PBEsol run on isolated In adatom on single-layer WSe2 (remark: the same calculation in r2SCAN+rVV10 missed its lab check on barriers) finished: hopping diffusion barrier E_hop along the lowest-barrier direction = 0.117 eV
r2SCAN+rVV10 run on a single H adatom on bare NiAl(110) (remark: this method missed its lab check on barriers) finished: hopping diffusion barrier E_hop along the lowest-barrier direction = 0.228 eV, activation energy for surface diffusion by hopping, second-lowest-barrier direction = 0.785 eV
PBEsol run on Zn adatom on bare MgO(100) (remark: the same calculation in r2SCAN+rVV10 missed its lab check on barriers) finished: hopping diffusion barrier E_hop along the lowest-barrier direction = 0.035 eV
RPBE run on a single Pt adatom on Pt(111) with a quarter monolayer of S (remark: not checked against measurements; the added element's arrangement is assumed) finished: hopping diffusion barrier E_hop along the lowest-barrier direction = 0.358 eV
RPBE run on a single S adatom on Al(100) (remark: the same calculation in r2SCAN+rVV10 missed its lab check on barriers) finished: hopping diffusion barrier E_hop along the lowest-barrier direction = 0.195 eV
r2SCAN+rVV10 run on a single Ta adatom on W(110) under 3% of biaxial tension (remark: not checked against measurements) finished: hopping diffusion barrier E_hop along the lowest-barrier direction = 0.798 eV
rev-vdW-DF2 run on a single Mg adatom on bare TaC(100) (remark: the same calculation in r2SCAN+rVV10 missed its lab check on barriers) finished: hopping diffusion barrier E_hop along the lowest-barrier direction = 0.188 eV
r2SCAN+rVV10 run on P adatom on Rh(111) (remark: this method missed its lab check on barriers; the slab's magnetism may be an artefact) finished: hopping diffusion barrier E_hop along the lowest-barrier direction = 0.465 eV